Computed values

With HSE, we obtain for InGaAlP3 (indium gallium aluminum phosphide) in P3m1, trigonal (on the lattice of InGaAlAs3) a theoretical electronic band gap of 1.34 eV.